DFT results

With HSE06, we obtain for Li2ZrF6 (P-31m) a calculated band gap of 8.97 eV.
Calculations on Si5 Sr4 Zn3 (P-6m2, hexagonal) with r2SCAN yield a volume of 23.6 Å³ per atom.
With r2SCAN, we obtain for B1 Mn1 O4 Pb1 (Pnma, orthorhombic) a formation energy of -2.09 eV per atom.
Calculations on Ag7 Ga3 Li2 (I4/mmm, tetragonal) with r2SCAN yield a volume of 16.1 Å³ per atom.
With r²SCAN+rVV10, we obtain for 3R beta-CuSCN (R3m) a calculated Kane energy of the transition across the least direct gap of 2.53 eV.
With the bands' velocities (r²SCAN, with PBEsol's spin-orbit correction), we obtain for Ta5Ge3 (I4/mcm) a plasma energy in r2SCAN, with any correction for spin-orbit coupling of 3.59 eV.
With r2SCAN, we obtain for Ca2Al4Si5O18 (Cccm) a free path beyond which half of the heat is carried at 300 K by the Boltzmann equation in r2SCAN of 67.7 nm and a share of the heat-carrying phonons' scattering that is by four-phonon collisions at 300 K by the Boltzmann equation in r2SCAN of 11.3 %.
Calculations on Au1 Br2 (C2/m, monoclinic) with r²SCAN+rVV10 (remark: without spin-orbit coupling) yield a calculated band gap of 0.00 eV.